Simulation summary

1. Mo substituting for Ni at the Σ3 (111)[1-10] symmetric tilt grain boundary in NiAl with the CsCl structure, one solute atom per 0.57 nm²: DFT (PBEsol) (remark: not checked against measurements) E_seg,min (from a substitutional site in bulk NiAl, negative if bound) -0.40 eV